First-principles data

Li2SiSeS2 [Cc] by PBEsol+D3(BJ) -> theoretical bandgap energy 3.19 eV